DFT results

Task: estimate the GGA-PBE result for BiAlO3 [P63/mmc].
Answer: electron effective mass m* 0.27 m₀

Q: What does GGA-PBEsol give for ZnTeO₄ [P2/c]?
A: The electron effective mass m* is 0.19 m₀.

Q: What does GGA-PBEsol give for GeTi₃O₈ [P312] (-4.5% axial strain along [0001] at fixed cross-section)?
A: The electron effective mass m* is 1.75 m₀.

Task: estimate the GGA-PBE result for B₄SbAs₂P [P4̄2m] (remark: doubtful).
Answer: electron effective mass m* 0.31 m₀

Q: What does r2SCAN meta-GGA give for AlIn₂GaAs₄ [P4̄2m] (-0.8% uniaxial strain parallel to [001])?
A: The electron effective mass m* is 0.06 m₀.

Task: estimate the GGA-PBE result for cubic PbHfO3 [Pm-3m].
Answer: electron effective mass m* 0.28 m₀

Q: What does r2SCAN meta-GGA give for InSr2NbO6 [P4/mmm] (remark: doubtful)?
A: The electron effective mass m* is 0.46 m₀.

Q: What does GGA-PBE give for Hf₂ZrTiO₈ [P4̄m2] (P = 6 GPa) (remark: doubtful: the differences between the cells may be largely numerical noise or rounding)?
A: The electron effective mass m* is 1.30 m₀.

Task: estimate the vdW-DF result for Li₂BiNbO₆ [R3̄].
Answer: electron effective mass m* 1.08 m₀

Task: estimate the GGA-PBEsol result for BaSrTi₂O₆ [Cm].
Answer: electron effective mass m* 0.75 m₀

Task: estimate the vdW-DF-C09 result for ordered Sn₀.₅Si₀.₅O₂ [Pmn2₁] ((001) in-plane biaxial strain of +1%, no out-of-plane cell relaxation).
Answer: electron effective mass m* 0.27 m₀

Task: estimate the PBE+D3(BJ) result for ordered SnS₀.₅Se₁.₅ [C2/m] (+2% isotropic strain within the (100) plane).
Answer: electron effective mass m* 0.26 m₀